First-principles data

gadolinium bismuth oxide GdBi3O6 (C2/c) by r2SCAN+rVV10 -> density 8.46 g/cm³, energy above competing phases 33 meV/atom, cohesive energy 4.84 eV/atom
tantalum niobium manganese hydride Ta4Nb2Mn7H3 (R32) by r²SCAN -> density 10.34 g/cm³, energy above competing phases 50 meV/atom, cohesive energy 4.74 eV/atom, states at Fermi level 0.58 per eV per atom
La3MoO6 (P-1) by r²SCAN -> density 5.99 g/cm³, energy above competing phases 68 meV/atom, cohesive energy 6.67 eV/atom
FeSbO3 (Pnma) by r2SCAN+U -> density 6.36 g/cm³
GaTi2SiN5 (P2/c) by r²SCAN -> density 4.70 g/cm³, energy above competing phases 107 meV/atom, cohesive energy 5.79 eV/atom, states at Fermi level 0.05 per eV per atom
niobium vanadium sulfide NbVS3 (P-3) by r2SCAN+rVV10 -> density 4.60 g/cm³, energy above competing phases 7 meV/atom, cohesive energy 5.55 eV/atom, states at Fermi level 0.14 per eV per atom
manganese phosphide MnP (P6_3/mmc) by r²SCAN -> density 5.06 g/cm³, energy above competing phases -43 meV/atom, cohesive energy 3.86 eV/atom, states at Fermi level 0.52 per eV per atom; vs lab value: MnP (Pnma): density = 5.706 g/cm³ (X-ray)
silver scandium zirconium telluride Ag3ScZrTe5 (C2/m) by r2SCAN+rVV10 -> density 6.89 g/cm³, energy above competing phases 106 meV/atom, cohesive energy 3.83 eV/atom